Crystal & Symmetry & System & Functional & Remark & Result \\
\hline
Br2 Ca3 Cu2 O4 & I4/mmm & - & r2SCAN+rVV10 & - & rms displacement along one axis at 0 K (Ca) 0.049 Å; rms displacement along one axis at 0 K (Cu) 0.039 Å; rms displacement along one axis at 0 K (O) 0.059 Å; rms displacement along one axis at 0 K (Br) 0.047 Å \\
Cr3 In1 Mn2 Se8 & R-3m & at 600 K & DFT-r2SCAN & - & median free path (heat carriers) 49 nm; median speed (heat carriers) 2.2 km/s; median lifetime (heat carriers) 19 ps \\
Co2 N4 Sr5 & P4/ncc & at 300 K & DFT-r2SCAN & - & frequency below which heat is carried (50%) 41 cm-1; frequency below which heat is carried (90%) 90 cm-1 \\
I5 La2 & P2$_{1}$/m & - & r2SCAN+rVV10 & without LO-TO splitting & top optical phonon 151 cm⁻¹ \\
Al5 N3 O3 & Pmm2 & at 600 K & DFT-r2SCAN & - & median speed (heat carriers along the worst direction) 2.7 km/s; median lifetime (heat carriers along the worst direction) 10 ps \\
Ba1 Fe1 O8 Se2 & P-1 & at 300 K & r2SCAN+U & - & lattice thermal conductivity 2.0 W/(m K); isotopically pure lattice thermal conductivity 2.0 W/(m K); lattice thermal conductivity in 100 nm grains 1.7 W/(m K); lattice thermal diffusivity 0.90 mm²/s; isochoric heat capacity 2.23 MJ/(m³ K); heat capacity weighted anharmonic linewidth percent of frequency 3.3 \\
Hf1 S6 Zr1 & Pm & - & r2SCAN+rVV10 & - & isochoric specific heat at 298 K 0.381 J/(g K) \\
TbAgTe2 & P-421m & - & r2SCAN+rVV10 & - & mean on site force constant (Ag) 33 N/m; mean on site force constant (Tb) 99 N/m; mean on site force constant (Te) 94 N/m \\
B2 Se6 Sr1 & Cmc2$_{1}$ & - & r2SCAN+rVV10 & - & energy of formation -0.63 eV per atom \\
magnesium monosulfide (MgS) & F-43m & at 300 K & DFT-r2SCAN & - & frequency below which heat is carried (50%) 99 cm-1; frequency below which heat is carried (90%) 174 cm-1 \\
Pb2(CO3)F2 & Pbcn & - & DFT-r2SCAN & - & rms displacement at 298 K (O, a) 0.147 Å; rms displacement at 298 K (O, b) 0.119 Å; rms displacement at 298 K (O, c) 0.171 Å; rms displacement at 298 K (F, a) 0.118 Å; rms displacement at 298 K (F, b) 0.142 Å; rms displacement at 298 K (F, c) 0.130 Å \\
Mg1 Mo2 O10 P2 & P1 & - & r2SCAN+U and HSE06 & signs depend on the cell's orientation & piezoelectric strain coefficient (d31) -1.4 pC/N; piezoelectric strain coefficient (d32) -1.7 pC/N; piezoelectric strain coefficient (d33) 3.6 pC/N; piezoelectric strain coefficient (d34) -3.8 pC/N; piezoelectric strain coefficient (d35) 4.2 pC/N; piezoelectric strain coefficient (d36) -4.7 pC/N \\
NbIrGe & Pnma & electrons & r2SCAN+SOC & The undoped crystal's own electrons and holes change the coefficient by 10 μV/K or more up to 10²¹ per cm³ at 300 K, up to 10²¹ at 600 K and up to 10²¹ at 900 K, and the second set's often at heavier doping and lower temperature too. Those values, of which some even have their sign reversed, hang on the overlap, and on giving electrons and holes the same relaxation time & Seebeck coefficient at 600 K (doping 1e+18 per cm³) -1 μV/K; Seebeck coefficient at 600 K (doping 1e+19 per cm³) -1 μV/K; Seebeck coefficient at 600 K (doping 1e+20 per cm³) -2 μV/K; Seebeck coefficient at 600 K (doping 1e+21 per cm³) -9 μV/K \\
Hf1 O9 Sr3 V2 & C2 & - & r2SCAN+U and HSE06 & - & largest shear thickness coupling k2 7.2 %; largest clamped film e31f 1.67 C/m²; largest harvesting figure 5.3 GPa \\
silver subfluoride (Ag$_{2}$F) & P-3m1 & - & DFT-r2SCAN & - & plasma energy 4.8 eV; root mean square Fermi speed 1.08 ×10⁶ m/s; coupling weighted logarithmic mean phonon energy 13 meV; coupling weighted root mean square phonon energy 18 meV; lambda times mean square phonon energy 94 meV²; phonon energy below which half of lambda lies 11 meV \\
Cr2TiO4 & I41/amd & at 300 K & r2SCAN+U & - & lattice thermal conductivity (a) 12 W/(m K); lattice thermal conductivity (b) 12 W/(m K); lattice thermal conductivity (c) 1.7 W/(m K) \\